Calculated properties

## amorphous InGaZnO4 of low density (5.53 g/cm³), 96 O atoms, defect-free, quenched sample 2
DFT-r2SCAN results
remark: not checked against measurements; a learned potential made the glass
mean initial-state O 1s binding-energy shift (of the 9 bonded to 2 Ga and 1 Zn, relative to the mean of all): -0.03 eV
mean initial-state O 1s binding-energy shift (of the 3 bonded to 2 Ga and 2 Zn, relative to the mean of all): 0.68 eV
mean initial-state O 1s binding-energy shift (of the 4 bonded to 1 Ga and 2 Zn, relative to the mean of all): -0.39 eV
mean initial-state O 1s binding-energy shift (of the 11 bonded to 2 In and 1 Ga, relative to the mean of all): -0.25 eV
mean initial-state O 1s binding-energy shift (of the 3 bonded to 2 In and 2 Ga, relative to the mean of all): 0.05 eV
mean initial-state O 1s binding-energy shift (of the 9 bonded to 2 In, 1 Ga and 1 Zn, relative to the mean of all): 0.37 eV